According to SG4, Ca2AsPS6 (R3) (remark: doubtful: it includes the strain energy of another functional's geometry) has a mixing energy relative to CaPS3 and CaAsS3 in the R-3 structure of 3.327 meV atom⁻¹.